{"compound": "GaF3(01-12) (6-fold coordinated site)", "system": "reaction Ga* + 3 F* + Ga(NMe2)3(g) → Ga vacancy + GaF2(NMe2)(g) + GaF(NMe2)2(g) at a top Ga atom (originally bonded to 6 F), surface area of 2.01 nm² per cell", "method": "RPBE//r2SCAN+rVV10", "remark": "r2SCAN+rVV10 missed its lab check on which materials etch", "overall reaction energy per atom removed [eV]": 1.47}
{"compound": "periodic bulk crystal of PdCl2", "space_group": "Pnnm", "system": "etch reaction PdCl2(s) + 2 CH3CN(g) → PdCl2(CH3CN)2(g)", "method": "RPBE//r2SCAN+rVV10", "remark": "only r2SCAN+rVV10 has a lab check's verdict", "overall reaction energy per atom removed [eV]": -0.57}
{"compound": "β-PbF2(111)", "system": "reaction Pb* + 2 F* + 2 C2H6(g) → Pb vacancy + Pb(C2H5)2(g) + 2 HF(g) at a top Pb atom (originally bonded to 7 F), 1.35 nm² cell", "method": "RPBE//r2SCAN+rVV10", "remark": "r2SCAN+rVV10 missed its lab check on which materials etch; may include a rearrangement of the surface; the vacancy's form may be peculiar to r2SCAN+rVV10", "overall reaction energy per atom removed [eV]": 6.23}
{"compound": "Ni(111) surface with an adatom", "system": "reaction Ni* + 3 PF3(g) → Ni(PF3)3(g) at the added Ni atom (originally bonded to 3 Ni), surface area of 1.30 nm² per cell", "method": "r2SCAN+rVV10", "remark": "not checked against measurements", "overall reaction energy per atom removed [eV]": -2.05}
{"compound": "periodic bulk crystal of ZrF4", "space_group": "C2/c", "system": "etch reaction ZrF4(s) + 2 N2H4(g) → ZrF4(N2H4)2(g)", "method": "ωB97M-V//r2SCAN+rVV10", "remark": "only r2SCAN+rVV10 has a lab check's verdict", "overall reaction energy per atom removed [eV]": 0.43}
{"compound": "SrF2(111)", "system": "reaction Sr* + 2 F* + 2 Zn(C2H5)2(g) → Sr vacancy + Sr(C2H5)2(g) + 2 ZnF(C2H5)(g) at a top Sr atom (originally bonded to 7 F), 1.29 nm² cell", "method": "ωB97M-V//r2SCAN+rVV10", "remark": "r2SCAN+rVV10 missed its lab check on which materials etch", "overall reaction energy per atom removed [eV]": 10.11}
{"compound": "α-AlF3(01-12) at its sixfold-coordinated site", "system": "reaction Al* + 3 F* + SiI4(g) → Al vacancy + AlF2I(g) + SiFI3(g) at a top Al atom (originally bonded to 6 F), surface area of 1.92 nm² per cell", "method": "ωB97M-V//r2SCAN+rVV10", "remark": "r2SCAN+rVV10 missed its lab check on which materials etch", "overall reaction energy per atom removed [eV]": 5.27}
{"compound": "periodic bulk crystal of SnF4", "space_group": "I4/mmm", "system": "etch reaction SnF4(s) + CH3CN(g) → SnF4(CH3CN)(g)", "method": "HSE06-D3(BJ)//r2SCAN+rVV10", "remark": "only r2SCAN+rVV10 has a lab check's verdict", "overall reaction energy per atom removed [eV]": 0.96}
{"compound": "periodic bulk crystal of CuCl", "space_group": "F-43m", "system": "etch reaction CuCl(s) + HNMe2(g) → Cu(NMe2)(g) + HCl(g)", "method": "r2SCAN+rVV10", "overall reaction energy per atom removed [eV]": 4.07}
{"compound": "(111) facet of CdF2", "system": "reaction Cd* + 2 F* + C2H6(g) → Cd vacancy + CdF(C2H5)(g) + HF(g) at a top Cd atom (originally bonded to 7 F), surface area of 1.50 nm² per cell", "method": "rev-vdW-DF2//r2SCAN+rVV10", "remark": "r2SCAN+rVV10 missed its lab check on which materials etch", "overall reaction energy per atom removed [eV]": 4.23}
{"compound": "fluorinated (110)-oriented rutile SnO2 with a surface fluorine concentration of 9.3 atoms nm⁻²", "system": "reaction Sn* + 4 F* + 2 PMe3(g) → Sn vacancy + SnF4(PMe3)2(g) at a top Sn atom (originally bonded to 5 O and 1 F), surface area of 1.29 nm² per cell", "method": "r2SCAN+rVV10", "remark": "not checked against measurements; sensitive to the slab's thickness", "overall reaction energy per atom removed [eV]": 3.20}
{"compound": "(110) facet of NiF2", "system": "reaction Ni* + 2 F* + 2 Hhfac(g) → Ni vacancy + Ni(hfac)2(g) + 2 HF(g) at a top Ni atom (originally bonded to 5 F), surface area of 1.20 nm² per cell", "method": "ωB97M-V//r2SCAN+rVV10", "remark": "r2SCAN+rVV10 missed its lab check on which materials etch; a structure isn't fully relaxed; another spin state is close in energy", "overall reaction energy per atom removed [eV]": 3.90}